According to DFT-r2SCAN, an O vacancy with added H near the Si4O5N2/Si(001) interface (0.3 Å from interface 1 on the amorphous Si4O5N2 side) (remark: one site in one model; its depth differs with its charge; not checked against measurements) has a binding energy (positive if bound) relative to interstitial H 4.3 Å into the amorphous Si4O5N2 (Fermi level at the CBM of Si) of 0.52 eV.